{"formula": "orthorhombic K2AuBr2Cl2", "sg": "Cmmm", "case": "biaxial ε∥ = -1.5%, (001) plane", "xc": "PBEsol", "average volume per atom [A^3/atom]": 30.1}
{"formula": "orthorhombic BaMnNiSbAs", "sg": "C2221", "xc": "r2SCAN", "bulk modulus K [GPa]": 48}
{"formula": "orthorhombic Al4GaP3Se3", "sg": "Pmm2", "xc": "LDA", "electron band mass [m_0]": 0.39}
{"formula": "tetragonal AgGa3As2Se2", "sg": "P-4m2", "case": "biaxial ε∥ = +1.2%, (110) plane", "xc": "HSE06", "frequency of the lowest Γ-point optical mode (negative values denote imaginary frequencies) [cm^-1]": 36.53}
{"formula": "triclinic SnPbGe2Si2", "sg": "P-1", "xc": "vdW-DF2", "remark": "doubtful: it includes the strain energy of another functional's geometry", "ΔEf [eV/atom]": 0.24}
{"formula": "Ca6PtAg", "sg": "Amm2", "xc": "HSE06", "theoretical energy gap [eV]": 0.00}
{"formula": "BaZn2Pb3S6", "sg": "C2/m", "xc": "PBEsol", "electron band mass [m_0]": 0.21}
{"formula": "PdAl2", "sg": "P-62m", "xc": "rSCAN", "remark": "doubtful: it includes the strain energy of another functional's geometry", "ΔE (vs. Fm-3m phase) [meV atom⁻¹]": 50.23}